We ran r2SCAN+D3(BJ) on a 2D slab of Hf<sub>2</sub>TiS<sub>6</sub> (C2/m, #12) (1 monolayer) and found that its electron effective mass m* is 0.56 mₑ.

We ran PBEsol on NaAgLi<sub>2</sub>H<sub>8</sub>N<sub>4</sub> (C2, #5) and found that its electron effective mass m* is 0.55 mₑ.

When LaBiAl<sub>2</sub>O<sub>6</sub> (R3, #146) is calculated with r2SCAN, the electron effective mass m* is 0.37 mₑ.

We ran WC on Li<sub>4</sub>Si<sub>3</sub>GeO<sub>10</sub> (P1, #1) and found that its electron effective mass m* is 0.63 mₑ.

When a 2D slab of CdI2-type MgI<sub>2</sub> (4-layer) is calculated with LDA (remark: doubtful: differences from other cells or methods may come from unequal k-meshes, smearings or other settings), the electron effective mass m* is 0.23 mₑ.

When GaAlSbAs (Cm) is calculated with PW91 (remark: doubtful), the electron effective mass m* is 0.04 mₑ.

When SnSi<sub>3</sub>O<sub>8</sub> (P2, #3) is calculated with PBE, the electron effective mass m* is 0.37 mₑ.

When a 2D slab of BN (P-6m2, #187) (5-layer) is calculated with r2SCAN+rVV10, the electron effective mass m* is 0.51 mₑ.

We ran PBE on Sr<sub>4</sub>Hf<sub>3</sub>ZrO<sub>12</sub> (P4/m, #83) and found that its electron effective mass m* is 0.65 mₑ.

We ran PBE+rVV10L on In<sub>4</sub>Ga<sub>2</sub>P<sub>3</sub>As<sub>3</sub> (Cm, #8) (remark: doubtful: the gap is so narrow that the bands may be inverted) and found that its electron effective mass m* is 0.03 mₑ.

When SSb2SeTe (Pm, No. 6) is calculated with r2SCAN+D3(BJ) (remark: doubtful: the gap is so narrow that the bands may be inverted), the electron effective mass m* is 0.20 mₑ.

When a sheet of Janus SnSSe (P3m1) (2 layers) is calculated with PBE+D3, the electron effective mass m* is 0.34 mₑ.